First-principles data

Calculations on NiAs-type RhTe(10-10) deposited on cubic SrS(100) with r²SCAN+rVV10 (remark: this method failed a lab check: work of separation) yield a work of separation of 0.346 J/m^2.
Calculations on Fm-3m Ar(100) on P4/nmm BaHI(001) with r²SCAN+rVV10 yield a work of separation of 0.0839 J/m^2, a shortest distance across the interface of 4.03 angstrom and an interfacial dipole of -0.187 eV.
Calculations on fcc Pd(100) deposited on rock-salt LiF(100) with r²SCAN+rVV10 (remark: this method failed a lab check: work of separation) yield a work of separation of 0.629 J/m^2.
Calculations on tetragonal CoSn2(110) deposited on fluorite-type HgF2(100) with r²SCAN+rVV10 (remark: this method failed a lab check: work of separation) yield a work of separation of 2.13 J/m^2.
Calculations on hexagonal AlN(11-20) deposited on orthorhombic RuAs2(010) with r²SCAN+rVV10 yield a work of separation of 1.36 J/m^2, a shortest distance across the interface of 1.94 angstrom and an interfacial dipole of -0.856 eV.
With r²SCAN+rVV10, we obtain for P4/nmm Ba2OTe(001) on Pnma ScAlO3(100) a work of separation of 0.573 J/m^2, a shortest distance across the interface of 2.85 angstrom and an interfacial dipole of -0.480 eV.
With r²SCAN+rVV10, we obtain for the Pt(001)/SiO2(0001) (quartz structure) interface (remark: this method failed a lab check: a work of adhesion's change between two substrates) a work of separation of 0.380 J/m^2, a work of adhesion (limited to the metal's work of cohesion) of 0.384 J/m^2 and a Young–Dupré contact angle of 148 °.
With r²SCAN+rVV10, we obtain for tetragonal Ti5Te4(110) deposited on orthorhombic Zn2SnO4(010) [spinel (110)] (remark: this method failed a lab check: work of separation) a work of separation of 2.29 J/m^2.